DFT results

Within DFT (LDA), La2Ru2Al (C2/c, monoclinic) (remark: doubtful: it includes the strain energy of another functional's geometry) is found to have a formation energy from the elements of -0.34 eV per atom. Within DFT-HSE06, a neutral Ag-on-Al antisite (site 1 of 3) in AgCu4Al3 (Pmma) (32-atom cell, from the pure elements) (remark: doubtful: it includes the strain energy of another functional's geometry) is found to have a defect formation enthalpy ΔHf of 0.60 eV. a (10-10)-oriented Sc3Pt2Ga3 surface (P-62m, hexagonal) (18.3-Å-thick slab) was studied in optB88-vdW, where its calculated VBM–CBM gap equals 0.00 eV. Ge2BiInTe5 (P3m1) was studied in r²SCAN+rVV10, where its lattice constant a equals 4.232 Å and its c-axis lattice parameter equals 17.54 Å. Within PET-MAD-S 1.6 (machine-learned potential), a neutral molybdenum vacancy in ordered ZrW0.5Mo0.5C2 (P2/m, monoclinic) (32-atom supercell, referenced to the pure elements) is found to have a defect formation enthalpy ΔHf of 3.37 eV. Within HISS, the (11-20) surface of RbGaSbH (P3m1) (8.7 Å film) is found to have an E_vac − E_VBM of 4.58 eV. Within MN15-L, Sn substituting for V in V2PdAuS4 (P-3m1) (1 in 8) is found to have an electronic DOS in a window of about ±0.4 eV centered on the Fermi energy of 0.336 states/eV per atom, a near-EF spin polarization of 16.97 %, a total spin magnetic moment of the cell of 2.337 μB and a largest atomic spin magnetic moment of 1.128 μB. An antimony-on-selenium substitution (site 2 of 2) in ZrSe2 (P6_3mc, hexagonal) (substitution level 1/16) was studied in r²SCAN+rVV10 (remark: doubtful), where its total spin magnetic moment of the cell equals 0.445 μB and its largest atomic spin magnetic moment equals 0.106 μB.